DFT results

Formula, Symmetry, System, Method, Result
BSe, -, sheet, mBEEF, ionisation energy 6.14 eV
Ti6HfAl, P-6m2, 1 + 1 superlattice, DFT-r2SCAN, volume per atom 17.7 Å3/atom
trigonal Sc3Cu2, P-3m1, -, DFT (LDA), DOS near EF (about ±0.4 eV) 1.210 states/eV per atom
InGaBiAs, Pmm2, 1 + 1 superlattice, r2SCAN+D3(BJ), volume per atom 29.6 Å3/atom
Po3Bi2, -, "free-standing 2D crystal, double layer, interlayer rotation 180°, Po over a subsurface Po site", rev-vdW-DF2, bilayer E_bind per unit area 0.372 J m-2
monoclinic MgZnPN3, Cm, 2/2 superlattice, HSE06+BSE, RI at 589 nm (incl. excitons) 2.236
3R-TaSe2, R3m, -, HSE06+D3(BJ), DOS near EF (about ±0.4 eV) 0.522 states/eV per atom
monoclinic ordered AgAuSn0.5Ge0.5O2, C2, 1/1 superlattice, DFT-r2SCAN, calculated Eg 1.09 eV
trigonal ordered Ba0.5Sr0.5MgPH, P3m1, 2/2 superlattice, DFT-PBEsol, calculated Eg 1.48 eV
LiTlBr2Cl2, Cm, 1 + 1 superlattice, PET-OMat-S+D3(BJ) (machine-learned potential), ΔHf -1.23 eV per atom
orthorhombic Ta5V5Cu2, Pmmm, 1/1 superlattice, DFT-HSE06, volume per atom 15.2 Å3/atom
orthorhombic Ag2CuNi, Cmmm, 1/1 superlattice, DFT-r2SCAN, DOS near EF (about ±0.4 eV) 0.621 states/eV per atom
tetragonal ordered Zr0.5Ti0.5Al3, P4/nmm, 2/2 superlattice, DFT-PBEsol, calculated Eg 0.00 eV
orthorhombic SnO, Pmn21, -, TASK, orientationally averaged effective hole mass (harmonic average) 0.782 m_0
monoclinic ordered KSn0.5Ge0.5As0.5Sb0.25P0.25, Cm, 1/1 superlattice, DFT-r2SCAN, average distance from Sn to its 3 nearest neighbors 2.726 angstrom; average distance from Ge to its 3 nearest neighbors 2.620 angstrom
trigonal ordered CeAuSi0.5Ge0.5, P3m1, 1/1 superlattice, DFT-PBEsol, maximum atom-resolved spin moment 0.728 Bohr magnetons